Formula	Space group	System	Method	Electronic DOS in a window of about ±0.2 eV centered on the Fermi energy [states/eV per atom]
beta-W(1 1 1) slab	-	d_slab = 4.0 Å	GGA-PBEsol	1.485
NbW2CN2	P-6m2	(11-20) surface, 4.3 Å film	GGA-PBE	0.709